Computed values

4-layer GaS in the AbbA-BaaB-AbbA-BaaB stacking order, site letters run upward through the stack, cations lowercase and anions uppercase; optB86b-vdW (remark: not checked against measurements); a (fixed at the monolayer value) 3.592 Å; Δφ (electrostatic potential in vacuum, above minus below) 0.0 mV; out-of-plane polarization P_2D (positive upward) 0.000 pC/m
SnSSe (S-Sn-Se from the bottom) on PtSe₂ bilayer sliding from AbC AbC to AbC BcA stacking, sites labeled bottom to top, uppercase for anions and lowercase for cations, strained to the same lattice parameter; rev-vdW-DF2 (remark: not checked against measurements); lattice parameter 3.734 Å; change in the electrostatic potential jump, upper minus lower vacuum -44.4 mV; switchable 2D polarisation (half the magnitude of the change in vertical dipole per unit area) 0.197 pC/m
a bilayer of GaSe-type GaInSe2 (Se-Ga-In-Se from the bottom) on ZrSe2 sliding from AbC AccA to AbC BaaB stacking, sites lettered from the bottom, anions in capitals, strained to a common lattice; r2SCAN+rVV10 (remark: not checked against measurements); lattice parameter 3.832 Å; biaxial strain in the ZrSe₂ layer 1.07 %; biaxial strain of the GaSe-type GaInSe2 (Se-Ga-In-Se from the bottom) layer -1.04 %; magnitude of the electrostatic potential step across a lone GaSe-type GaInSe2 layer on this lattice 0.293 V; change in the electrostatic potential jump, upper minus lower vacuum -79.2 mV; switchable 2D polarisation (half the magnitude of the change in vertical dipole per unit area) 0.351 pC/m
bilayer of ZrSSe (S-Zr-Se from the bottom) on GaSe sliding from AbbA BcA to AbbA CaB stacking, sites labeled bottom to top, uppercase for anions and lowercase for cations, strained to the same lattice parameter; rev-vdW-DF2 (remark: not checked against measurements); lattice parameter 3.748 Å; change in the electrostatic potential jump, upper minus lower vacuum 51.5 mV; switchable 2D polarisation (half the magnitude of the change in vertical dipole per unit area) 0.228 pC/m
bilayer of GaSe-type GaInTe2 (Te-In-Ga-Te from the bottom) on GaSe-type GaInTe2 (Te-Ga-In-Te from the bottom) sliding from AbbA BaaB to AbbA CbbC stacking, site letters run upward through the stack, cations lowercase and anions uppercase; optB86b-vdW (remark: not checked against measurements); a (fixed at the monolayer value) 4.192 Å
SnSSe (Se-Sn-S from the bottom) on ZrSe₂ bilayer sliding from AbC AcB to AbC BaC stacking, sites labeled bottom to top, uppercase for anions and lowercase for cations, strained to the same lattice parameter; rev-vdW-DF2 (remark: not checked against measurements); lattice parameter 3.763 Å; change in the electrostatic potential jump, upper minus lower vacuum -138.8 mV; switchable 2D polarisation (half the magnitude of the change in vertical dipole per unit area) 0.614 pC/m
SnSSe (S-Sn-Se from the bottom) on HfSe₂ bilayer sliding from AbC AbC to AbC BcA stacking, sites labeled bottom to top, uppercase for anions and lowercase for cations, strained to the same lattice parameter; optB86b-vdW (remark: not checked against measurements); lattice parameter 3.739 Å; change in the electrostatic potential jump, upper minus lower vacuum -2.5 mV; switchable 2D polarisation (half the magnitude of the change in vertical dipole per unit area) 0.011 pC/m